Calculated properties

compound, space group, theory, computed bandgap [eV]
Ba2PbTeO6, C2/m, r²SCAN+rVV10, 2.34